First-principles data

We ran ωB97M-V//ωB97X-D3(BJ) on gaseous Ta(NtBu)Br⁻ (anion of: bromo(tert-butylimido)tantalum) and found that its ground-state spin multiplicity is 2.
When gaseous SiCl(OH) (name: chloro(hydroxo)silicon) is calculated with ωB97M-V//ωB97X-D3(BJ), the ground-state spin multiplicity is 1.
We ran ωB97M-V//ωB97X-D3(BJ) on gaseous PdO⁺ (cation of: palladium monoxide) and found that its ground-state spin multiplicity is 4.
We ran ωB97M-V//ωB97X-D3(BJ) on gaseous MoCp2Cl⁻ (anion of: chlorobis(cyclopentadienyl)molybdenum) and found that its ground-state spin multiplicity is 1.
We ran ωB97M-V//ωB97X-D3(BJ) on gaseous IrF4⁻ (anion of: iridium tetrafluoride) and found that its ground-state spin multiplicity is 3.
We ran ωB97M-V//PBE0-D3(BJ) on gaseous [MoCl4]2 (remark: a ground state's spin is unsure) and found that its ground-state spin multiplicity is 5.
We ran ωB97M-V//ωB97X-D3(BJ) on gaseous Nb(OH)⁻ (anion of: hydroxoniobium) and found that its ground-state spin multiplicity is 4.
We ran ωB97M-V//ωB97X-D3(BJ) on gaseous CoOI2⁻ (anion of: diiodooxocobalt) and found that its ground-state spin multiplicity is 5.
We ran ωB97M-V//ωB97X-D3(BJ) on gaseous Mo(NH2)2⁺ (cation of: diamidomolybdenum) and found that its ground-state spin multiplicity is 4.
When gaseous GaHI⁻ (anion of: hydridoiodogallium) is calculated with ωB97M-V//ωB97X-D3(BJ), the ground-state spin multiplicity is 1.
We ran ωB97M-V//ωB97X-D3(BJ) on gaseous GeN⁺ (cation of: germanium mononitride) and found that its ground-state spin multiplicity is 3.
When gaseous Mo(CO)5(CNMe) (CNMe: methyl isocyanide) is calculated with ωB97M-V//PBE0-D3(BJ), the ground-state spin multiplicity is 1.
We ran ωB97M-V//ωB97X-D3(BJ) on gaseous ReI4⁻ (anion of: rhenium tetraiodide) and found that its ground-state spin multiplicity is 5.
We ran ωB97M-V//PBE0-D3(BJ) on gaseous YCl2 and found that its ground-state spin multiplicity is 2.
When gaseous VO(OMe)⁺ (cation of: methoxooxovanadium) is calculated with ωB97M-V//ωB97X-D3(BJ), the ground-state spin multiplicity is 2.
We ran ωB97M-V//ωB97X-D3(BJ) on gaseous FeCpMe(CO)⁻ (anion of: carbonyl(cyclopentadienyl)(methyl)iron) and found that its ground-state spin multiplicity is 2.
We ran ωB97M-V//ωB97X-D3(BJ) on gaseous Mo(EtCp)2⁺ (cation of: bis(ethylcyclopentadienyl)molybdenum) and found that its ground-state spin multiplicity is 4.
We ran ωB97M-V//ωB97X-D3(BJ) on gaseous MoCp2(OMe)⁻ (anion of: bis(cyclopentadienyl)(methoxo)molybdenum) and found that its ground-state spin multiplicity is 1.
When gaseous RuF(OH)⁺ (cation of: fluoro(hydroxo)ruthenium) is calculated with ωB97M-V//ωB97X-D3(BJ) (remark: a ground state's spin is unsure), the ground-state spin multiplicity is 4.
We ran ωB97M-V//ωB97X-D3(BJ) on gaseous GaCl(NEtMe)⁺ (cation of: chloro(ethylmethylamido)gallium) (remark: the ion is at best metastable) and found that its ground-state spin multiplicity is 1.
When gaseous Mo(CO)3(PF3)⁺ (cation of: tricarbonyl(trifluorophosphine)molybdenum) is calculated with ωB97M-V//ωB97X-D3(BJ), the ground-state spin multiplicity is 2.
When gaseous Bi(OtBu)⁺ (cation of: (tert-butoxo)bismuth) is calculated with ωB97M-V//ωB97X-D3(BJ), the ground-state spin multiplicity is 2.
We ran ωB97M-V//PBE0-D3(BJ) on gaseous Hf(OH)3 and found that its ground-state spin multiplicity is 2.
We ran ωB97M-V//ωB97X-D3(BJ) on gaseous RhBr (name: rhodium monobromide) and found that its ground-state spin multiplicity is 3.